Calculated properties

InSbSe2 (R-3m, no. 166), (10-11)-oriented surface, a half-occupied layer of In termination above Se by r²SCAN+rVV10 => direction-averaged surface stress (tensile positive) -0.1 N/m
Y5Pt2Sb (yttrium platinum antimonide) (I4/mcm, no. 140), (101)-oriented surface, a half-occupied layer of Y termination above Y and Pt by r2SCAN => direction-averaged surface stress (tensile positive) 0.5 N/m
Mn2SnS4 (manganese tin sulfide) (Cmmm, no. 65), (201)-oriented surface, Mn2SnS4 termination above Mn2SnS4 by r2SCAN => direction-averaged surface stress (tensile positive) 0.6 N/m
dihafnium sulfide (Hf2S) (P-3m1, no. 164), (01-11)-oriented surface, Hf termination above S by r2SCAN => direction-averaged surface stress (tensile positive) 2.5 N/m
Ni-Au-Bi compound NiAuBi2 (P-3m1, no. 164), (10-10)-oriented surface, Bi termination above NiAu by r2SCAN => direction-averaged surface stress (tensile positive) 1.5 N/m
Ti4N5 (titanium nitride) (I4/m, no. 87), (001)-oriented surface, Ti4N5 termination above Ti4N5 by r2SCAN => direction-averaged surface stress (tensile positive) 2.8 N/m
Ta-Pd compound Ta3Pd2 (I4/mmm, no. 139), (103)-oriented surface, a half-occupied layer of Ta termination above Ta and Pd by r2SCAN => direction-averaged surface stress (tensile positive) 2.2 N/m
Eu-Rh compound EuRh2 (Fd-3m, no. 227), (100)-oriented surface, a half-occupied layer of Rh termination above Eu by r2SCAN => direction-averaged surface stress (tensile positive) 1.8 N/m
A15 niobium-germanium (Pm-3n, no. 223), (100)-oriented surface, a half-occupied layer of Nb termination above Nb2Ge by r2SCAN => direction-averaged surface stress (tensile positive) 2.6 N/m
Ba5SrO6 (barium strontium oxide) (C2/m, no. 12), (10-1)-oriented surface, Ba5SrO6 termination above Ba5SrO6 by r2SCAN => direction-averaged surface stress (tensile positive) 1.5 N/m
TbAgAs2 (terbium silver arsenide) (Pnma, no. 62), (001)-oriented surface, TbAgAs termination above As by r2SCAN => direction-averaged surface stress (tensile positive) 0.5 N/m
AuSn3Se2 (gold tin selenide) (I4/mmm, no. 139), (001)-oriented surface, Se termination above Sn by r²SCAN+rVV10 => direction-averaged surface stress (tensile positive) -0.2 N/m